Simulation summary

La0.5Y1.5BiO2 (I4/mmm), random-alloy phase by r2SCAN meta-GGA => mean nearest-neighbour La–O distance 2.37 Å, mean nearest-neighbour Y–O distance 2.23 Å
cubic zirconium oxide sulfide, zirconium self-interstitial by r2SCAN with HSE06 band edges => E(+4/+3) - E_VBM 0.86 eV, E_CBM - E(+4/+3) 2.68 eV, E(+3/+2) - E_VBM 1.74 eV, E_CBM - E(+3/+2) 1.80 eV, E(+2/+1) - E_VBM 2.56 eV, E_CBM - E(+2/+1) 0.99 eV
ordered Hf0.5Ti0.5N(110) (P4/mmm), HfTiN2-terminated, with HfTiN2 beneath by r2SCAN meta-GGA => surface energy σ 1.56 J/m2
In3La9C2(10-11) (P-3m1), La3In3-terminated, with La6C2 beneath and, on the other side, La6C2-terminated, with La3In3 beneath by r2SCAN meta-GGA => mean E_surf 0.82 J/m2, directionally averaged mean tensile surface stress f 0.9 N/m
Ba3IrC3N3 (P6_3/m), iridium vacancy by r2SCAN with HSE06 band edges (remark: further charges may be stable) => N_unpaired (q = +2) 1
c-diindium trioxide, vacancy-silicon pair (V_In–Si_In) by HSE06 hybrid DFT (remark: the host may rearrange around Si_In–v_In(+2); the host may rearrange around v_In(+1)) => pairing energy ((Si_In–V_In)^+2 formed from Si_In^+1 + V_In^+1, positive means attraction) 1.07 eV
NiLaBN(110) (P4/nmm), terminated by half a layer of Ni, with LaBN beneath by r2SCAN meta-GGA => outward relaxation of surface Ni atoms relative to the slab center -0.31 Å
InBiS3 (Pnma), indium-on-bismuth antisite, under the most favorable growth conditions for the defect by r2SCAN+rVV10 with HSE06 band edges (remark: further charges may be stable) => formation energy with the Fermi level at midgap 0.64 eV